Computed values

trigonal TiTaGaC (space group P-3m1, No. 164) by PBEsol => formation enthalpy -0.72 eV per atom
rhombohedral CsTaF6 (space group R-3, No. 148), in the unit cell of TlTaF6 by HSE06 => computed bandgap energy 8.67 eV
rhombohedral CaCdPH (space group R-3m, No. 166) by r2SCAN => arithmetic mean of the Voigt and Reuss shear moduli 38.57 GPa, Young's modulus (Voigt–Reuss–Hill average) 93.97 GPa, elastic stiffness coefficient c11 117.8 GPa, elastic stiffness coefficient c12 38.93 GPa, elastic stiffness coefficient c13 28.38 GPa
orthorhombic FePtNi3 (space group Imm2, No. 44) by PBEsol => volume per atom 11.6 A^3/atom
tetragonal NbW4Mo5 (space group P4/mmm, No. 123) by PBEsol (remark: doubtful: the k-mesh, or the interpolation on it, may be too coarse) => average DOS within approximately ±0.2 eV of the Fermi level 0.603 states/eV per atom
rhombohedral In6Al2Sb3As5 (space group R3m, No. 160), 2 GPa by r2SCAN => volume per atom 28.5 A^3/atom
cubic Ca3CoO (space group Pm-3m, No. 221), up-up-down magnetic order by optPBE-vdW => total magnetic moment per atom 0.07 μB/atom
cubic Cs3SO4H (space group P-43m, No. 215), uniaxial strain ∥ [111]: +1% by DD-PBE0 => computed lowest direct bandgap 5.800 eV
trigonal Al3SbAs2 (space group P-3m1, No. 164), P3m1-ordered, unlike-pair fraction 17% by r2SCAN => formation enthalpy -0.16 eV per atom
triclinic SrCaPd2CuGe3 (space group P1, No. 1) by r2SCAN => average DOS within approximately ±0.4 eV of the Fermi level 0.507 states/eV per atom
orthorhombic ZrRu3N4 (space group Cmmm, No. 65) by PBEsol => computed bandgap energy 0.00 eV
BaO4 (space group P2/m) by LDA => average DOS within approximately ±0.2 eV of the Fermi level 0.722 states/eV per atom